| Crystal | Symmetry | Functional | ΔE$_f$ [eV per atom] |
|---|---|---|---|
| triclinic Bi$_4$Pb$_5$Ge$_2$Te$_{13}$ | P-1 | r2SCAN+rVV10 | -0.28 |
| rhombohedral Ti$_2$CaO$_2$N$_2$ | R-3m | DFT-r2SCAN | -2.52 |
| monoclinic Ir$_3$HoO$_6$ | C2/m | DFT-r2SCAN | -1.38 |
| tetragonal Sr$_9$HO$_8$ | I4/mmm | r2SCAN+rVV10 | -2.69 |
| monoclinic InSbTe$_3$ | P2$_1$/m | r2SCAN+rVV10 | -0.26 |
| CaScB4 | P6/mmm | DFT-r2SCAN | -0.57 |
| tetragonal ordered Hg$_{0.5}$Zn$_{0.5}$O | I-42d | r2SCAN+rVV10 | -0.96 |
| rhombohedral ordered AgTa$_{0.5}$Nb$_{0.5}$O$_3$ | R3 | DFT-r2SCAN | -2.15 |
| cubic RuBa$_2$H$_6$ | Fm-3m | DFT-r2SCAN | -0.67 |
| orthorhombic VMnSrO$_5$ | Pbam | DFT-r2SCAN | -2.69 |
| tetragonal Hf$_3$C$_2$N | I4/mmm | DFT-r2SCAN | -1.41 |
| tetragonal Ru$_2$Ta$_3$ | P4/m | DFT-PBEsol | -0.29 |
| KBa2FeGe2O8 | P-3m1 | r2SCAN+U | -2.30 |
| MoO(SO4) | P4/n | r2SCAN+D4 | -1.66 |
| Li3Mg2ZnAs3 | Imm2 | DFT-r2SCAN | -0.80 |
| triclinic Cu$_{11}$Y$_6$O$_{24}$ | P-1 | r2SCAN+U | -1.89 |